We ran MACE-MPA-0 (machine-learned potential) on Mg8SeTe7 [Pmm2] (remark: without LO-TO splitting) and found that its highest optical phonon frequency at Γ is 265 cm-1.
When Zr4HfVN6 [C2/m] is calculated with PET-OMat-S (machine-learned potential) (remark: without LO-TO splitting), the highest optical phonon frequency at Γ is 717 cm-1.
When Ti2Mn2Ni2GaAl [#115] is calculated with PET-OMat-S (machine-learned potential) (remark: without LO-TO splitting), the highest optical phonon frequency at Γ is 358 cm-1.
When Fe3Co2PtNi2 [Fmmm] is calculated with PET-OMat-S (machine-learned potential) (remark: without LO-TO splitting), the highest optical phonon frequency at Γ is 288 cm-1.
We ran DFT (PBEsol) on AgAu2Pb [Cmc21] (remark: without LO-TO splitting) and found that its highest optical phonon frequency at Γ is 149 cm-1.
When the zinc gallium tin nitride ZnGa2SnN4 [#6] is calculated with DFT (PBEsol) (remark: without LO-TO splitting), the highest optical phonon frequency at Γ is 684 cm-1.
We ran PET-OMat-S (machine-learned potential) on CaSbNO2 [I4/mcm] (remark: without LO-TO splitting) and found that its highest optical phonon frequency at Γ is 821 cm-1.
When ZnSi2O5 [#15] is calculated with MACE-MPA-0 (machine-learned potential) (remark: without LO-TO splitting), the highest optical phonon frequency at Γ is 997 cm-1.